Relaxed structures from a DFT study of Cl substituting for Ni at the coincidence interface of Si-terminated NiSi2(111) with O-terminated α-quartz SiO2(0001)

They can include metastable forms and reference structures, such as a clean host or a free molecule. Learned potentials proposed many of the starting structures, and made any amorphous part.

A periodic cell (ClNi36O48Si94), relaxed in r2SCAN with the first 33 atoms held:
179
Lattice="9.52 3.2978 0 -7.616 6.5957 0 -0.1953 -0.3357 27.5296" pbc="T T T"
Si -4.753 6.442 22.61
Si -0.022 7.899 22.603
Si -1.244 3.285 22.786
Si 3.394 4.51 22.949
O 3.27 1.289 23.214
O 0.032 6.485 23.381
O -1.68 4.636 23.582
O -0.311 2.35 23.738
O 7.643 2.522 23.679
O -5.038 5.407 23.823
O 2.839 5.8 23.769
O 3.867 3.497 24.172
Si -0.934 5.776 24.534
Si 3.783 1.877 24.675
Si 0.15 2.378 25.323
Si 2.154 5.787 25.291
Si 0.15 8.963 25.319
Si -5.512 5.615 25.396
Si 5.957 5.669 25.535
Ni -1.815 7.686 25.906
Ni 2.075 1.288 26.141
Ni 4.016 4.518 26.146
Ni 0.282 4.607 26.116
Ni 2.062 7.893 26.2
Ni -1.741 1.216 26.251
Ni -3.65 4.499 26.314
Si 5.871 3.309 26.742
Si 0.188 0.184 26.756
Si 2.116 3.443 26.841
Si -1.652 3.479 26.819
Si -3.659 6.703 26.821
Si 3.953 6.721 26.774
Si 0.157 6.785 26.802
Si -1.536 8.13 0.721
Si 4.211 4.819 0.843
Si 0.438 4.886 0.847
Si -1.498 1.58 0.924
Si 2.313 1.597 0.857
Si 2.304 8.183 0.891
Si -3.357 4.903 0.962
Ni 6.118 3.723 1.642
Ni 4.23 7.038 1.633
Ni 0.413 0.493 1.687
Ni -1.452 3.776 1.713
Ni 2.323 3.783 1.734
Ni -3.405 7.093 1.71
Ni 0.388 7.087 1.672
Si 0.433 2.672 2.446
Si 4.218 2.671 2.441
Si 6.139 5.949 2.388
Si -5.309 5.962 2.401
Si -1.487 5.989 2.423
Si 2.304 5.99 2.408
Si 0.416 9.272 2.407
Si 0.419 0.483 3.992
Si -1.466 3.778 4.005
Si 2.334 3.781 4.02
Si 6.121 3.76 3.96
Si -3.39 7.069 3.996
Si 0.421 7.087 3.972
Si 4.229 7.062 3.958
Ni -5.298 5.949 4.744
Ni 6.136 5.964 4.721
Ni 0.422 9.282 4.74
Ni 0.436 2.673 4.782
Ni 4.227 2.659 4.789
Ni -1.472 5.979 4.753
Ni 2.322 6.007 4.762
Si 2.324 1.527 5.548
Si -1.496 1.589 5.522
Si -3.383 4.862 5.498
Si 0.45 4.89 5.53
Si 4.228 4.886 5.482
Si -1.464 8.172 5.524
Si 2.324 8.187 5.552
Si 4.231 2.614 7.105
Si 0.438 2.665 7.094
Si -1.417 5.994 7.078
Si 6.061 6.018 7.14
Si 0.423 9.301 7.072
Si -5.268 5.844 7.159
Si 2.445 6.059 7.177
Ni 4.241 4.773 7.73
Ni -1.491 1.599 7.806
Ni -3.269 4.913 7.76
Ni 0.488 4.891 7.811
Ni -1.446 8.172 7.83
Ni 2.302 1.506 7.854
Ni 2.26 8.248 7.851
Si 2.363 3.744 8.535
Si -1.445 3.786 8.518
Si 6.141 3.781 8.566
Si -3.346 7.058 8.551
Si 0.453 7.08 8.618
Si 0.407 0.472 8.68
Ni 4.265 7.063 8.842
Si 4.272 5.056 10.037
Si -3.419 4.715 10.144
Si -1.297 1.407 10.18
Si 2.367 1.503 10.194
Si 0.481 4.899 10.153
Si -1.397 8.195 10.229
Si 2.556 8.16 10.24
Ni -1.412 3.683 10.752
Ni 2.402 3.784 10.77
Ni 6.104 3.828 10.818
Ni -3.255 6.976 10.784
Ni 0.561 7.142 10.894
Ni 4.351 7.088 11.428
Si 0.52 2.664 11.477
Si 4.255 2.563 11.553
Si -1.337 5.936 11.601
Si -5.207 6.013 11.57
Si -3.231 2.626 11.721
Si 8.043 2.761 11.684
Si 2.3 5.916 11.668
Ni 4.144 4.765 12.437
Si -1.202 2.934 13.084
Cl -5.429 6.92 13.43
Si 4.135 6.65 13.65
Si 8.065 3.938 13.818
Si -0.943 5.179 13.827
Si 3.781 3.1 13.886
O 2.937 7.469 14.428
O 2.303 3.131 14.593
O 0.496 5.134 14.635
O 4.626 2 14.743
O -1.965 6.096 14.689
O 5.357 6.587 14.749
O 9.143 3.179 14.765
O 6.761 4.219 14.789
Si 1.337 4.045 15.521
Si 2.462 8.642 15.455
Si 6.065 5.422 15.641
Si -2.346 7.38 15.601
O -5.781 6.025 16.155
O 0.3 3.048 16.288
O -1.023 7.974 16.281
O -2.336 2.931 16.48
O 4.94 4.697 16.543
O 2.276 4.844 16.57
O 1.567 8.013 16.635
O -3.332 6.806 16.729
Si -0.971 3.195 17.3
Si -4.712 6.24 17.331
Si 0.142 8.203 17.361
Si 3.613 4.654 17.473
O -0.881 4.699 17.882
O 7.547 3.072 18.023
O -4.47 4.844 18.124
O 3.553 3.213 18.196
O 2.371 0.791 18.335
O -0.953 2.146 18.519
O 3.699 5.863 18.523
O 0.117 7.091 18.513
Si -0.369 5.673 19.074
Si 3.01 2.027 19.158
Si 7.91 4.127 19.198
Si 4.283 7.204 19.206
O 3.047 8.042 19.795
O 0.887 5.028 19.875
O 4.278 1.501 20.016
O 1.781 2.564 20.045
O -1.643 5.968 20.005
O 6.578 4.49 20.061
O -0.493 0.219 20.164
O -4.212 3.461 20.375
Si 1.117 3.77 20.878
Si -2.46 7.041 20.879
Si 2.301 8.981 20.867
Si 5.866 5.457 21.163
O -0.361 3.47 21.444
O -3.474 6.075 21.701
O -6.112 6.468 21.742
O -1.407 7.932 21.748
O 1.301 8.02 21.695
O 4.619 4.751 21.928
O 2.123 4.019 22.105
O -2.605 2.564 22.315

A periodic cell (ClNi36O48Si94), relaxed in r2SCAN with the first 33 atoms held:
179
Lattice="9.52 3.2978 0 -7.616 6.5957 0 -0.1953 -0.3357 27.5296" pbc="T T T"
Si -4.753 6.442 22.61
Si -0.022 7.899 22.603
Si -1.244 3.285 22.786
Si 3.394 4.51 22.949
O 3.27 1.289 23.214
O 0.032 6.485 23.381
O -1.68 4.636 23.582
O -0.311 2.35 23.738
O 7.643 2.522 23.679
O -5.038 5.407 23.823
O 2.839 5.8 23.769
O 3.867 3.497 24.172
Si -0.934 5.776 24.534
Si 3.783 1.877 24.675
Si 0.15 2.378 25.323
Si 2.154 5.787 25.291
Si 0.15 8.963 25.319
Si -5.512 5.615 25.396
Si 5.957 5.669 25.535
Ni -1.815 7.686 25.906
Ni 2.075 1.288 26.141
Ni 4.016 4.518 26.146
Ni 0.282 4.607 26.116
Ni 2.062 7.893 26.2
Ni -1.741 1.216 26.251
Ni -3.65 4.499 26.314
Si 5.871 3.309 26.742
Si 0.188 0.184 26.756
Si 2.116 3.443 26.841
Si -1.652 3.479 26.819
Si -3.659 6.703 26.821
Si 3.953 6.721 26.774
Si 0.157 6.785 26.802
Si -1.561 8.131 0.719
Si 4.183 4.819 0.843
Si 0.412 4.884 0.844
Si -1.528 1.583 0.925
Si 2.285 1.592 0.858
Si 2.273 8.186 0.894
Si -3.388 4.903 0.964
Ni 6.086 3.727 1.632
Ni 4.195 7.04 1.632
Ni 0.378 0.495 1.702
Ni -1.483 3.78 1.713
Ni 2.292 3.774 1.726
Ni -3.438 7.091 1.714
Ni 0.352 7.087 1.661
Si 4.188 2.671 2.438
Si -5.344 5.961 2.407
Si -1.521 5.99 2.431
Si 2.265 5.984 2.395
Si 6.105 5.951 2.385
Si 0.374 9.268 2.403
Si 0.397 2.678 2.451
Si 6.074 3.769 3.948
Si 0.361 0.489 4.009
Si -1.519 3.789 4.006
Si 2.289 3.764 4.012
Si -3.442 7.068 4.003
Si 0.367 7.08 3.961
Si 4.17 7.065 3.957
Ni 2.264 5.981 4.731
Ni 6.077 5.976 4.714
Ni 0.357 9.275 4.733
Ni 0.376 2.689 4.796
Ni 4.197 2.662 4.785
Ni -5.36 5.949 4.756
Ni -1.525 5.986 4.766
Si 2.279 1.542 5.528
Si -1.563 1.585 5.499
Si -3.439 4.87 5.514
Si 4.172 4.885 5.475
Si 2.253 8.16 5.525
Si 0.39 4.904 5.556
Si -1.521 8.165 5.56
Si 4.18 2.605 7.104
Si 0.362 2.687 7.106
Si 7.942 2.683 7.061
Si -1.502 6.001 7.092
Si 2.354 6.012 7.132
Si 5.971 6.03 7.123
Si -5.367 5.839 7.179
Ni 4.17 4.761 7.719
Ni 2.252 1.536 7.811
Ni -1.581 1.596 7.767
Ni -3.363 4.924 7.785
Ni 2.15 8.183 7.803
Ni 0.396 4.917 7.866
Ni -1.514 8.156 7.912
Si 0.327 0.461 8.535
Si -1.539 3.774 8.514
Si 2.278 3.762 8.559
Si 6.048 3.773 8.569
Si -3.444 7.06 8.604
Si 0.373 7.09 8.769
Ni 4.178 7.06 8.818
Si 4.13 5.035 10.029
Si -1.572 1.502 10.078
Si 2.271 1.559 10.143
Si 2.444 8.029 10.125
Si -3.583 4.763 10.158
Si 0.279 4.96 10.209
Si -1.419 8.14 10.336
Ni -1.596 3.668 10.738
Ni 0.379 0.382 10.791
Ni 5.943 3.813 10.825
Ni 2.183 3.853 10.816
Ni -3.421 7.032 10.868
Si 0.359 2.615 11.526
Si 4.059 2.629 11.544
Ni 4.226 7.103 11.46
Si -1.532 5.87 11.556
Si 2.124 6.077 11.574
Si 7.91 2.897 11.685
Si 6.138 5.901 11.736
Si -5.329 6.036 11.689
Ni 3.967 4.846 12.449
Cl 0.896 7.163 13.031
Si -1.415 2.998 13.055
Si 4.151 6.677 13.735
Si 3.653 3.116 13.85
Si 8.103 4.021 13.79
Si -1.036 5.186 13.843
O -0.09 0.077 14.498
O 2.173 2.983 14.551
O 4.59 2.059 14.679
O 0.334 4.936 14.722
O -1.942 6.199 14.71
O 5.459 6.511 14.714
O 3.181 7.622 14.665
O 6.903 4.164 14.916
Si 2.266 8.721 15.436
Si 1.282 3.908 15.547
Si -2.631 7.369 15.585
Si 6.138 5.393 15.677
O 0.902 8.092 16.035
O -3.92 6.672 16.238
O 0.343 2.93 16.444
O -2.308 2.959 16.516
O 2.308 4.766 16.47
O 4.982 4.69 16.55
O -6.41 5.999 16.676
O -1.627 7.878 16.733
Si -0.138 8.186 17.269
Si -0.966 3.16 17.389
Si 3.62 4.62 17.42
Si -4.967 6.193 17.357
O 7.471 3.041 17.989
O -0.85 4.664 17.959
O 3.57 3.18 18.141
O -4.516 4.797 18.061
O 0.283 7.051 18.335
O 2.499 0.748 18.462
O 3.645 5.827 18.477
O -1.045 2.111 18.598
Si -0.341 5.75 19.05
Si 3.014 2.081 19.191
Si 7.896 4.029 19.203
Si 4.318 7.123 19.171
O -1.659 6.195 19.864
O 3.145 7.934 19.897
O -0.42 0.099 20.038
O 1.727 2.676 19.952
O 0.853 5.157 19.973
O 4.237 1.673 20.163
O -4.093 3.334 20.239
O 6.617 4.309 20.169
Si 1.099 3.833 20.881
Si -2.485 7.127 20.883
Si 2.339 8.926 20.866
Si 5.902 5.385 21.159
O -0.371 3.49 21.443
O -3.478 6.096 21.664
O -6.121 6.473 21.749
O 1.297 8.014 21.693
O -1.418 7.951 21.785
O 4.612 4.77 21.927
O 2.129 4.003 22.102
O -2.6 2.555 22.314

A slab (ClNi36O48Si94), relaxed in r2SCAN with the first 33 atoms held:
179
Lattice="9.52 3.2978 0 -7.616 6.5957 0 0 0 39.83" pbc="T T F"
Si -4.753 6.442 14.971
Si -0.022 7.899 14.964
Si -1.244 3.285 15.147
Si 3.394 4.51 15.31
O 3.27 1.289 15.575
O 0.032 6.485 15.743
O -1.68 4.636 15.944
O 0.027 9.118 16.041
O -0.311 2.35 16.1
O 2.839 5.8 16.13
O -5.038 5.407 16.185
O 3.867 3.497 16.533
Si -0.934 5.776 16.896
Si 3.783 1.877 17.036
Si 0.15 2.378 17.685
Si 2.154 5.787 17.652
Si 0.15 8.963 17.681
Si -5.512 5.615 17.757
Si 5.957 5.669 17.897
Ni -1.815 7.686 18.267
Ni 2.075 1.288 18.502
Ni 4.016 4.518 18.508
Ni 0.282 4.607 18.478
Ni 7.779 4.514 18.612
Ni 2.062 7.893 18.561
Ni -3.65 4.499 18.675
Si 0.188 0.184 19.118
Si 5.871 3.309 19.104
Si 3.953 6.721 19.136
Si 2.116 3.443 19.202
Si -1.652 3.479 19.181
Si -3.659 6.703 19.183
Si 0.157 6.785 19.164
O 6.501 5.01 6.493
O -1.653 6.477 6.514
O 2.999 8.053 6.516
O 1.885 3.209 6.589
O 7.27 3.976 7.468
O 2.555 2.162 7.62
O 3.386 6.951 7.628
O -1.046 5.507 7.652
Si 6.283 5.108 8.091
Si -2.117 6.666 8.053
Si 2.557 8.285 8.055
Si 1.562 3.327 8.17
O -3.589 6.287 8.527
O 1.032 8.229 8.506
O 0.14 2.9 8.762
O 4.915 4.631 8.764
O -2.545 2.999 8.943
O -6.203 6.038 9.001
O -1.565 7.871 8.971
O 2.235 4.488 9.072
Si -4.746 6.307 9.646
Si -0.12 8.198 9.628
Si -1.129 3.181 9.719
Si 3.677 4.712 9.79
O -0.965 4.669 10.325
O 2.78 1.154 10.363
O 7.37 3.02 10.399
O 3.721 6.16 10.5
O -4.412 5.132 10.717
O 0.255 7.021 10.675
O -1.154 2.118 10.938
O 3.826 3.547 10.905
Si -0.33 5.702 11.398
Si 3.157 2.21 11.522
Si 4.38 7.227 11.518
Si 7.895 4.011 11.57
O 0.893 5.057 12.245
O 1.782 2.589 12.299
O 9.185 3.375 12.284
O -1.571 6.13 12.328
O 3.165 7.845 12.36
O 4.252 1.549 12.492
O 5.445 6.521 12.507
O 6.696 4.235 12.645
Si 1.129 3.765 13.205
Si 2.352 8.925 13.214
Si -2.46 7.068 13.274
Si 5.917 5.354 13.522
O -0.339 3.456 13.808
O 1.264 8.058 14.029
O -3.473 6.054 14.055
O -6.123 6.483 14.111
O -1.444 7.941 14.191
O 4.628 4.771 14.313
O 2.152 3.996 14.431
O -2.618 2.599 14.678
Si -1.741 7.789 20.62
Si 0.228 4.539 20.743
Si 4.001 4.475 20.738
Si 2.106 1.248 20.751
Si 7.815 4.538 20.819
Si 2.097 7.836 20.787
Si -3.569 4.553 20.858
Ni 5.908 3.39 21.523
Ni 4.016 6.692 21.526
Ni 0.202 0.148 21.579
Ni -1.671 3.433 21.61
Ni 2.108 3.433 21.616
Ni -3.617 6.745 21.598
Ni 0.182 6.743 21.563
Si 0.215 2.331 22.329
Si 4.008 2.329 22.311
Si -5.519 5.614 22.284
Si -1.697 5.646 22.309
Si 2.091 5.636 22.294
Si 5.922 5.607 22.288
Si 0.197 8.932 22.285
Si 5.898 3.427 23.845
Si 0.197 0.141 23.89
Si -1.693 3.439 23.907
Si 2.117 3.42 23.907
Si -3.607 6.712 23.888
Si 0.209 6.742 23.869
Si 4.002 6.709 23.858
Ni 4.023 2.308 24.645
Ni -5.519 5.595 24.622
Ni -1.681 5.644 24.639
Ni 2.105 5.632 24.645
Ni 5.899 5.626 24.628
Ni 0.187 8.952 24.613
Ni 0.204 2.336 24.665
Si 2.106 1.19 25.391
Si -3.596 4.531 25.393
Si 0.224 4.542 25.442
Si 4.003 4.518 25.404
Si 7.79 4.554 25.419
Si -1.685 7.831 25.422
Si 2.085 7.827 25.394
Si 4.002 2.245 26.969
Si 0.196 2.329 26.989
Si -1.632 5.653 26.971
Si 0.164 8.973 26.95
Si -5.518 5.467 27.051
Si 2.202 5.67 27.067
Si 5.785 5.69 27.055
Ni 2.08 1.153 27.663
Ni 3.99 4.364 27.674
Ni 0.231 4.531 27.748
Ni -3.475 4.604 27.656
Ni 7.784 4.573 27.704
Ni -1.665 7.831 27.74
Ni 1.969 7.87 27.659
Si 0.171 0.115 28.461
Si -1.698 3.445 28.528
Si 2.087 3.358 28.462
Si 5.908 3.436 28.502
Si -3.593 6.739 28.472
Ni 4.003 6.729 28.5
Si 0.214 6.712 28.571
Si 2.121 1.17 30.021
Si -3.75 4.473 29.968
Si 7.839 4.454 30.041
Si 3.923 4.574 29.995
Si 2.254 7.718 29.982
Si 0.126 4.514 30.128
Si -1.637 7.839 30.116
Ni 1.982 3.352 30.713
Ni -7.357 6.618 30.711
Ni -3.58 6.752 30.72
Ni -1.811 3.362 30.83
Ni 5.862 3.456 30.773
Ni 0.254 6.71 30.863
Ni 4.001 6.623 30.998
Si 0.197 2.191 31.495
Si 3.969 2.344 31.518
Si -1.717 5.673 31.543
Si -5.429 5.607 31.615
Si 0.236 8.951 31.621
Si 2.098 5.54 31.678
Si 5.861 5.565 31.786
Si 2.727 3.691 32.981
Si -1.46 2.221 33.133
Si -2.599 4.21 33.117
Si 6.502 3.626 33.228
Si 4.504 7.142 33.301
Cl 1.733 2.933 34.635

A slab (Ni37O48Si94), relaxed in r2SCAN with the first 33 atoms held:
179
Lattice="9.52 3.2978 0 -7.616 6.5957 0 0 0 39.83" pbc="T T F"
Si -4.753 6.442 14.971
Si -0.022 7.899 14.964
Si -1.244 3.285 15.147
Si 3.394 4.51 15.31
O 3.27 1.289 15.575
O 0.032 6.485 15.743
O -1.68 4.636 15.944
O 0.027 9.118 16.041
O -0.311 2.35 16.1
O 2.839 5.8 16.13
O -5.038 5.407 16.185
O 3.867 3.497 16.533
Si -0.934 5.776 16.896
Si 3.783 1.877 17.036
Si 0.15 2.378 17.685
Si 2.154 5.787 17.652
Si 0.15 8.963 17.681
Si -5.512 5.615 17.757
Si 5.957 5.669 17.897
Ni -1.815 7.686 18.267
Ni 2.075 1.288 18.502
Ni 4.016 4.518 18.508
Ni 0.282 4.607 18.478
Ni 7.779 4.514 18.612
Ni 2.062 7.893 18.561
Ni -3.65 4.499 18.675
Si 0.188 0.184 19.118
Si 5.871 3.309 19.104
Si 3.953 6.721 19.136
Si 2.116 3.443 19.202
Si -1.652 3.479 19.181
Si -3.659 6.703 19.183
Si 0.157 6.785 19.164
O 6.504 5.009 6.497
O -1.654 6.469 6.518
O 3.003 8.06 6.52
O 1.877 3.209 6.591
O 7.271 3.973 7.471
O 2.551 2.16 7.617
O 3.393 6.955 7.63
O -1.047 5.501 7.657
Si 6.283 5.104 8.095
Si -2.119 6.66 8.056
Si 2.559 8.286 8.059
Si 1.56 3.323 8.173
O -3.592 6.281 8.529
O 1.033 8.222 8.508
O 0.14 2.893 8.769
O 4.914 4.625 8.765
O -2.546 2.992 8.951
O -6.206 6.038 9.01
O -1.566 7.866 8.972
O 2.234 4.483 9.075
Si -0.121 8.196 9.629
Si -1.129 3.176 9.726
Si -4.747 6.308 9.65
Si 3.676 4.713 9.791
O -0.964 4.666 10.326
O 2.786 1.161 10.357
O 7.369 3.02 10.395
O 3.721 6.165 10.493
O -4.414 5.138 10.727
O 0.253 7.021 10.68
O -1.154 2.116 10.947
O 3.825 3.554 10.914
Si -0.329 5.699 11.4
Si 3.158 2.211 11.523
Si 4.386 7.221 11.52
Si 7.901 4.003 11.571
O 0.896 5.054 12.245
O 1.782 2.584 12.302
O 9.197 3.357 12.265
O -1.569 6.124 12.333
O 3.179 7.827 12.382
O 4.254 1.545 12.49
O 5.459 6.504 12.492
O 6.71 4.219 12.657
Si 1.13 3.762 13.206
Si 2.358 8.918 13.214
Si -2.459 7.066 13.275
Si 5.923 5.344 13.521
O -0.339 3.455 13.808
O 1.262 8.059 14.027
O -3.474 6.053 14.055
O -6.124 6.485 14.111
O -1.445 7.94 14.192
O 4.628 4.77 14.31
O 2.152 3.993 14.433
O -2.618 2.598 14.679
Si -1.744 7.787 20.621
Si 0.227 4.54 20.742
Si 4 4.473 20.738
Si 2.102 1.248 20.753
Si 7.813 4.537 20.818
Si 2.092 7.834 20.787
Si -3.574 4.553 20.857
Ni 5.907 3.387 21.523
Ni 4.011 6.688 21.525
Ni 0.198 0.145 21.58
Ni -1.671 3.435 21.603
Ni 2.106 3.435 21.619
Ni -3.622 6.743 21.598
Ni 0.174 6.742 21.568
Si 0.211 2.33 22.326
Si 4.005 2.328 22.307
Si -5.524 5.61 22.282
Si -1.704 5.643 22.312
Si 2.085 5.638 22.296
Si 5.923 5.607 22.277
Si 0.195 8.929 22.291
Si 5.9 3.424 23.845
Si 0.193 0.135 23.892
Si -1.693 3.443 23.9
Si 2.11 3.424 23.91
Si -3.617 6.713 23.887
Si 0.199 6.739 23.875
Si 3.999 6.702 23.855
Ni 4.018 2.312 24.639
Ni -5.524 5.584 24.62
Ni -1.7 5.643 24.646
Ni 5.91 5.627 24.611
Ni 0.185 8.945 24.624
Ni 0.198 2.335 24.662
Ni 2.095 5.636 24.651
Si 2.102 1.184 25.371
Si -3.608 4.522 25.402
Si 0.21 4.545 25.434
Si 4.009 4.529 25.378
Si 7.789 4.548 25.423
Si -1.693 7.83 25.427
Si 2.081 7.826 25.414
Si 0.187 2.326 26.985
Si 4.006 2.26 26.96
Si -5.525 5.464 27.05
Si -1.662 5.651 26.978
Si 5.814 5.682 27.038
Si 0.162 8.961 26.963
Si 2.197 5.679 27.077
Ni 2.084 1.144 27.628
Ni 4.022 4.407 27.635
Ni 0.212 4.539 27.735
Ni -3.507 4.574 27.673
Ni 7.785 4.561 27.716
Ni -1.679 7.834 27.747
Ni 1.978 7.871 27.688
Si 2.117 3.372 28.358
Si 0.177 0.115 28.474
Si -1.719 3.446 28.54
Si 5.888 3.438 28.523
Si -3.601 6.72 28.472
Si 0.203 6.728 28.582
Ni 3.985 6.714 28.662
Si 2.121 1.163 29.954
Si 7.776 4.441 30.033
Si -3.815 4.455 30.03
Si 3.918 4.669 29.996
Si 2.224 7.719 30.042
Si 0.111 4.568 30.097
Si -1.701 7.843 30.128
Ni 2.027 3.39 30.553
Ni -7.396 6.64 30.733
Ni -3.628 6.717 30.723
Ni 5.803 3.478 30.809
Ni -1.799 3.345 30.859
Ni 0.203 6.707 30.881
Ni 3.898 6.666 31.198
Si 0.201 2.3 31.268
Si 3.898 2.326 31.545
Si -1.768 5.663 31.568
Si 0.183 8.934 31.613
Si 2.008 5.388 31.781
Si 5.841 5.591 31.788
Si -5.49 5.806 31.857
Ni 0.713 1.219 33.024
Si 2.106 3.131 32.974
Si -1.367 2.139 33.208
Si 6.48 3.588 33.237
Si -2.526 4.13 33.162
Si 4.552 7.169 33.395

A slab (ClNi36O48Si94), relaxed in r2SCAN with the first 33 atoms held:
179
Lattice="9.52 3.2978 0 -7.616 6.5957 0 0 0 39.83" pbc="T T F"
Si -4.753 6.442 14.971
Si -0.022 7.899 14.964
Si -1.244 3.285 15.147
Si 3.394 4.51 15.31
O 3.27 1.289 15.575
O 0.032 6.485 15.743
O -1.68 4.636 15.944
O 0.027 9.118 16.041
O -0.311 2.35 16.1
O 2.839 5.8 16.13
O -5.038 5.407 16.185
O 3.867 3.497 16.533
Si -0.934 5.776 16.896
Si 3.783 1.877 17.036
Si 0.15 2.378 17.685
Si 2.154 5.787 17.652
Si 0.15 8.963 17.681
Si -5.512 5.615 17.757
Si 5.957 5.669 17.897
Ni -1.815 7.686 18.267
Ni 2.075 1.288 18.502
Ni 4.016 4.518 18.508
Ni 0.282 4.607 18.478
Ni 7.779 4.514 18.612
Ni 2.062 7.893 18.561
Ni -3.65 4.499 18.675
Si 0.188 0.184 19.118
Si 5.871 3.309 19.104
Si 3.953 6.721 19.136
Si 2.116 3.443 19.202
Si -1.652 3.479 19.181
Si -3.659 6.703 19.183
Si 0.157 6.785 19.164
O 6.503 5.007 6.491
O -1.654 6.474 6.513
O 2.999 8.055 6.514
O 1.883 3.207 6.587
O 7.271 3.974 7.467
O 2.555 2.16 7.617
O 3.388 6.952 7.625
O -1.047 5.505 7.651
Si 6.284 5.106 8.089
Si -2.118 6.664 8.052
Si 2.557 8.285 8.054
Si 1.562 3.325 8.168
O -3.59 6.285 8.527
O 1.032 8.226 8.505
O 0.141 2.898 8.762
O 4.916 4.629 8.762
O -2.544 2.996 8.941
O -6.204 6.038 9.001
O -1.566 7.87 8.968
O 2.236 4.486 9.069
Si -4.747 6.307 9.645
Si -0.121 8.197 9.626
Si -1.129 3.179 9.719
Si 3.677 4.712 9.787
O -0.965 4.667 10.323
O 2.781 1.155 10.359
O 7.369 3.019 10.396
O 3.72 6.161 10.495
O -4.414 5.134 10.718
O 0.253 7.02 10.674
O -1.154 2.116 10.938
O 3.825 3.548 10.905
Si -0.331 5.701 11.396
Si 3.158 2.21 11.52
Si 4.381 7.225 11.517
Si 7.896 4.008 11.568
O 0.894 5.055 12.243
O 1.783 2.588 12.299
O 9.188 3.369 12.277
O -1.571 6.128 12.329
O 3.168 7.839 12.365
O 4.254 1.547 12.488
O 5.448 6.515 12.501
O 6.7 4.23 12.647
Si 1.13 3.764 13.204
Si 2.354 8.923 13.213
Si -2.459 7.067 13.273
Si 5.919 5.351 13.521
O -0.338 3.456 13.809
O 1.263 8.059 14.028
O -3.473 6.055 14.055
O -6.123 6.483 14.11
O -1.444 7.94 14.19
O 4.629 4.771 14.312
O 2.153 3.996 14.43
O -2.618 2.599 14.676
Si -1.743 7.788 20.62
Si 0.227 4.542 20.743
Si 4.001 4.474 20.738
Si 2.103 1.249 20.752
Si 7.817 4.536 20.819
Si 2.093 7.835 20.788
Si -3.572 4.551 20.857
Ni 5.91 3.388 21.524
Ni 4.012 6.689 21.527
Ni 0.203 0.145 21.585
Ni -1.669 3.434 21.601
Ni 2.107 3.436 21.618
Ni -3.621 6.742 21.593
Ni 0.176 6.745 21.569
Si 0.213 2.331 22.326
Si 4.007 2.327 22.3
Si -5.52 5.609 22.289
Si -1.703 5.644 22.309
Si 2.086 5.639 22.298
Si 5.925 5.609 22.28
Si 0.198 8.933 22.295
Si 5.901 3.427 23.846
Si 0.197 0.135 23.896
Si -1.692 3.441 23.899
Si 2.11 3.425 23.909
Si -3.615 6.71 23.883
Si 0.201 6.744 23.877
Si 3.999 6.704 23.858
Ni 4.019 2.308 24.627
Ni -5.517 5.582 24.629
Ni -1.696 5.641 24.639
Ni 5.909 5.631 24.614
Ni 0.187 8.952 24.631
Ni 0.2 2.336 24.663
Ni 2.093 5.638 24.654
Si 2.105 1.185 25.37
Si -3.599 4.522 25.416
Si 0.211 4.543 25.438
Si 4.009 4.525 25.372
Si 7.788 4.556 25.428
Si -1.692 7.829 25.416
Si 2.085 7.829 25.417
Si 4.008 2.252 26.95
Si 0.19 2.325 26.985
Si -1.649 5.651 26.971
Si 5.808 5.688 27.043
Si 0.169 8.974 26.97
Si -5.515 5.456 27.06
Si 2.204 5.684 27.08
Ni 2.088 1.142 27.628
Ni 4.019 4.386 27.623
Ni 0.214 4.536 27.74
Ni -3.476 4.582 27.695
Ni 7.784 4.58 27.723
Ni -1.675 7.831 27.729
Ni 1.976 7.881 27.692
Si 2.106 3.369 28.369
Si 0.179 0.133 28.482
Si 5.904 3.437 28.499
Si -3.598 6.736 28.469
Si -1.688 3.44 28.584
Si 0.203 6.719 28.565
Ni 3.993 6.714 28.571
Si 3.94 4.621 29.948
Si 2.123 1.209 29.967
Si -3.76 4.471 30.008
Si 2.251 7.739 30.031
Si 0.132 4.538 30.126
Si 7.827 4.477 30.066
Si -1.667 7.845 30.101
Ni 2.027 3.401 30.558
Ni 0.253 0.093 30.744
Ni -3.597 6.737 30.719
Ni 5.824 3.437 30.763
Ni 0.247 6.733 30.849
Ni -1.771 3.377 30.923
Ni 3.995 6.627 31.095
Si 3.901 2.359 31.537
Si -5.485 5.707 31.593
Si -1.701 5.711 31.557
Si 0.222 8.961 31.607
Si 0.378 2.216 31.733
Si 2.076 5.467 31.687
Si 5.884 5.51 31.715
Si 2.206 3.38 32.975
Si -1.533 2.155 33.117
Si 4.755 7.351 33.091
Si 6.429 3.554 33.209
Si -2.403 4.264 33.215
Cl 3.87 6.916 34.892
